Calculated properties

At the HSE06 level, vanadium diffusing interstitially in zinc-blende InP in No. 216 (charge state +3, unpaired electrons: 2) (remark: The program warned of excitonic_instability at the lowest form or on the highest hop, so an electronic state may not be the lowest) shows a 3D migration energy barrier Em of 1.27 eV.
At the r2SCAN with HSE06 band edges level, a cadmium vacancy in brannerite-type V₂CdO₆ shows an E_ZPL (electron capture, initial charge +3) of 2.93 eV, a luminescence peak if a centre of charge +3 captures an electron radiatively of 1.24 eV and a FWHM at 300 K of the luminescence from electron capture by a centre of charge +3 of 0.73 eV.
According to HSE06, the (110) Ge₂SiO₆ surface in No. 15 (terminated by O over Ge, from the bulk band edges) has an E_vac − E_CBM of 3.2 eV.
At the DD-RSH-CAM level, interstitial Se in In2TeSe4 in I4/m (remark: further charges may be stable) shows a trap level Et − Ev (2+/0) of 0.62 eV, a trap depth Ec − Et (2+/0) of 1.57 eV, a trap level Et − Ev (0/2-) of 1.89 eV and a trap depth Ec − Et (0/2-) of 0.30 eV.